With PBE0, we obtain for the complex formed by a Zr-on-Hf substitution and an Y-on-Hf substitution in monoclinic HfO2 an E_bind for Y_Hf× + Zr_Hf× ⇌ (Y_Hf-Zr_Hf)× (energy cost of separating the pair) of 0.01 eV and an E_bind for Y_Hf′ + Zr_Hf× ⇌ (Y_Hf-Zr_Hf)′ (energy cost of separating the pair) of 0.02 eV.